DFT results

HfZrPd2Cu2Al2 (P-4m2) / r2SCAN / CIE L*: 70 / CIE 1976 a* coordinate: 8 / CIELAB yellow-blue coordinate b*: 3 / C*: 8
CsCl-type TmMg / r2SCAN / CIE L*: 79 / CIE 1976 a* coordinate: 1 / CIELAB yellow-blue coordinate b*: 2 / C*: 3
Ba2Ag3InSn4 (P-4m2) / r2SCAN / CIE L*: 76 / CIE 1976 a* coordinate: -1 / CIELAB yellow-blue coordinate b*: -1 / C*: 1
Au1 Cu6 Pd5 (No. 71) / r2SCAN / CIE L*: 82 / CIE 1976 a* coordinate: 0.00 / CIELAB yellow-blue coordinate b*: 5 / C*: 5
Co4 Mg1 Zn8 (No. 139) / r2SCAN / CIE L*: 77 / CIE 1976 a* coordinate: 2 / CIELAB yellow-blue coordinate b*: 0.00 / C*: 2
Fe3Ni (P2/m) / r2SCAN / CIE L*: 80 / CIE 1976 a* coordinate: 2 / CIELAB yellow-blue coordinate b*: 2 / C*: 3
Ca1 Ge2 Pd4 (No. 136) / r2SCAN / CIE L*: 82 / CIE 1976 a* coordinate: 1 / CIELAB yellow-blue coordinate b*: 5 / C*: 6
Au1 Rh2 Ti3 (No. 123) / r2SCAN / CIE L*: 75 / CIE 1976 a* coordinate: 3 / CIELAB yellow-blue coordinate b*: 2 / C*: 4
Ni1 Pd1 Si1 (No. 189) / r2SCAN / CIE L*: 75 / CIE 1976 a* coordinate: 4 / CIELAB yellow-blue coordinate b*: -2 / C*: 4
In2 Mg1 Y3 (No. 65) / r2SCAN / CIE L*: 81 / CIE 1976 a* coordinate: 0.00 / CIELAB yellow-blue coordinate b*: 1 / C*: 1
Ga1 La1 Si1 (No. 109) / r2SCAN / CIE L*: 73 / CIE 1976 a* coordinate: 5 / CIELAB yellow-blue coordinate b*: 2 / C*: 5
ScZrIrPt (F-43m) / r2SCAN / CIE L*: 71 / CIE 1976 a* coordinate: 18 / CIELAB yellow-blue coordinate b*: 20 / C*: 27